{"formula": "CHCCHCCHCO(ads) → CHCCHCCH(ads) + CO(ads) on Ru(0001)", "xc": "rev-vdW-DF2", "remark": "this method missed its lab check", "activation barrier from the adsorbed reactant [eV]": 0.97}
{"formula": "reaction Mo(cyclo[CCHCHCHCH])(Cp)* → Mo(Cp)* + cyclo[CCHCHCHCH]* on Mo(321)", "xc": "rev-vdW-DF2", "remark": "this method missed its lab check", "activation barrier from the adsorbed reactant [eV]": 0.37}